DFT results

orthorhombic Ti4Mn3Ga (Pmmm) | DFT (r2SCAN) | interband ε2 (0.5 eV) 78 | interband ε2 (0.75 eV) 48 | interband ε2 (1 eV) 34 | interband ε2 (1.25 eV) 30 | interband ε2 (1.5 eV) 22 | interband ε2 (2 eV) 15
TlPbNdBr6 (P-31c) | r2SCAN+rVV10 | mean electron mass 2.70 m_e